Simulation summary

formula & case & functional & remark & result \\
\hline
V_O + N near the interface of o-Hf$_{0.5}$Zr$_{0.5}$O$_{2}$(100) on amorphous SiO$_{2}$ & in orthorhombic Hf$_{0.5}$Zr$_{0.5}$O$_{2}$, 0.3 Å from interface 1 & TASK & one site in one model; a metastable level in HSE06; the passivant doesn't stay bonded at the defect; includes a wider rearrangement of the stack; its depth differs with its charge; the same calculation in HSE06 missed its lab check & position of the +5/+4 level above the valence-band top of orthorhombic Hf$_{0.5}$Zr$_{0.5}$O$_{2}$ 1.50 eV \\
V_O–2H complex near the o-Hf$_{0.5}$Zr$_{0.5}$O$_{2}$(100)/a-Al$_{2}$O$_{3}$ interface & within non-crystalline Al$_{2}$O$_{3}$, 0.0 Å from interface no. 1 & HSE06 & one site in one model; a metastable level; the glass itself may hold the carrier; this method missed its lab check & position of the +2/+1 level above the valence-band top of orthorhombic Hf$_{0.5}$Zr$_{0.5}$O$_{2}$ 4.88 eV; position of the 0/-1 level above the valence-band top of orthorhombic Hf$_{0.5}$Zr$_{0.5}$O$_{2}$ 5.27 eV; position of the -1/-2 level above the valence-band top of orthorhombic Hf$_{0.5}$Zr$_{0.5}$O$_{2}$ 5.21 eV \\